Simulation summary

r²SCAN-D4//ωB97X-D3(BJ) gives the gas-phase dissociation Si(OH)(OtBu)3 → Si(OH)(OtBu)2 + OtBu (remark: not checked against measurements) a bond dissociation energy at 0 K of 5.08 eV.
B2GP-PLYP-D3(BJ)//ωB97X-D3(BJ) predicts that the gas-phase dissociation BCl2(NSi2H6) → BCl2 + NSi2H6 (remark: not checked against measurements) has a bond dissociation energy at 0 K of 5.86 eV.